## CsPbBiCl6 (P312)
DFT (r2SCAN) results
enthalpy of formation: -1.51 eV/atom

## CsMgBeBr5 (P1)
DFT (r2SCAN) results
frequency of the lowest Γ-point optical mode (negative values denote imaginary frequencies): 32.02 cm^-1

## Ti2TaPd (P4/mmm)
DFT (r2SCAN) results
density: 9.702 g cm⁻³
mean NN distance: 2.765 Å
a-axis length: 3.168 Å
lattice constant c: 6.533 Å
Ta-site bond length averaged over the 8 nearest neighbours: 2.788 Å

## NbTe (P-6m2)
MS2 results
atomic volume: 21.0 Å³/atom

## CaICl (C2/m)
rVV10 results
remark: doubtful
reciprocal of the direction-averaged inverse hole effective mass: 1.017 m0

## TiZrC2 (R-3m)
DFT (r2SCAN) results
intrinsic resistivity at 300 K: 16.5 μΩ·cm

## Y2ZrO3 (I4/mmm)
hybrid DFT (HSE06) results
enthalpy of formation: -2.66 eV/atom

## CaMgSF2 (P4mm)
DFT (r2SCAN) results
density: 2.778 g cm⁻³
mean NN distance: 2.171 Å
a-axis length: 3.790 Å
lattice constant c: 5.593 Å
Ca-site bond length averaged over the 8 nearest neighbours: 2.679 Å